- AgHoTe2 in P-42_1m, #113: r²SCAN+rVV10 one-dimensional rms displacement of Ag atoms at 298 K 0.157 Å, one-dimensional rms displacement of Ho atoms at 298 K 0.106 Å, one-dimensional rms displacement of Te atoms at 298 K 0.108 Å
- K2LiAlP2 in Ibam: r²SCAN one-dimensional rms displacement of K atoms at 298 K 0.131 Å, one-dimensional rms displacement of Li atoms at 298 K 0.130 Å, one-dimensional rms displacement of Al atoms at 298 K 0.094 Å, one-dimensional rms displacement of P atoms at 298 K 0.099 Å
- SbScSe3 in P2_1/m, #11: r²SCAN+rVV10 one-dimensional rms displacement of Sc atoms at 298 K 0.099 Å, one-dimensional rms displacement of Sb atoms at 298 K 0.107 Å, one-dimensional rms displacement of Se atoms at 298 K 0.101 Å
- OSc2Se2 in C2/m, #12: r²SCAN one-dimensional rms displacement of Sc atoms at 298 K 0.088 Å, one-dimensional rms displacement of O atoms at 298 K 0.093 Å, one-dimensional rms displacement of Se atoms at 298 K 0.088 Å